Formula	Symmetry	Method	Mean nearest-neighbour (NN) distance of yttrium for a coordination number of 2 [Å]
CoTi<sub>2</sub>Y	No. 11	r2SCAN	2.822